First-principles data

DD-RSH-CAM gives carbon in an interstitial position in Ga7AlAs8 in F-43m (an ordered alloy) a d_NN(C–As) at q = +1 of 1.79 Å, a d_NN(C–As) at q = 0 of 1.84 Å, a d_NN(C–As) at q = -1 of 1.90 Å and a d_NN(C–Ga) at q = -2 of 1.96 Å.